Σ3 [1-10] (774)/(558) asymmetrical tilt grain boundary in bcc tungsten
functional: r2SCAN
remark: not checked against measurements
work of separation: 5.25 J/m²

Σ39 (752)[-111] symmetric tilt grain boundary in fcc Ir
functional: r2SCAN
remark: not checked against measurements
work of separation: 4.45 J/m²